ordered Hf0.5Zr0.5PdAu2 [No. 13] was studied in r²SCAN, where its bulk modulus K equals 170 GPa.
Within r²SCAN+U, NiVO4 [No. 2] is found to have a bulk modulus K of 158 GPa.
MgSc8In22TcS48 [R3] was studied in r²SCAN, where its bulk modulus K equals 83 GPa.
Within r²SCAN, V5Re4S [No. 63] is found to have a bulk modulus K of 274 GPa.
Within r²SCAN, Ta3W4C3 [No. 129] is found to have a bulk modulus K of 327 GPa.
Na3CaTi4Si8O24 [P2] was studied in r²SCAN, where its bulk modulus K equals 114 GPa.
Within r²SCAN+rVV10, Hg2ZnSe3 [No. 9] is found to have a bulk modulus K of 58 GPa.
Within r²SCAN, Hf2S3 [No. 12] is found to have a bulk modulus K of 91 GPa.
Within r²SCAN, Y2Os3Si5 [Pnnm] is found to have a bulk modulus K of 177 GPa.
ordered In0.5Al0.5As [No. 115] was studied in r²SCAN, where its bulk modulus K equals 66 GPa.
Na6O(SO4)2 [Fm-3m] was studied in r²SCAN+rVV10, where its bulk modulus K equals 52 GPa.
Within r²SCAN, PbThI6 [No. 163] is found to have a bulk modulus K of 6 GPa.
Within r²SCAN, RhAuSn2 [No. 12] is found to have a bulk modulus K of 120 GPa.
Within r²SCAN+D4, Y4As2Se3 [No. 164] is found to have a bulk modulus K of 38 GPa.
Within r²SCAN, KTiON [No. 24] is found to have a bulk modulus K of 62 GPa.
Within r²SCAN, HfSnN2 [R-3m] is found to have a bulk modulus K of 159 GPa.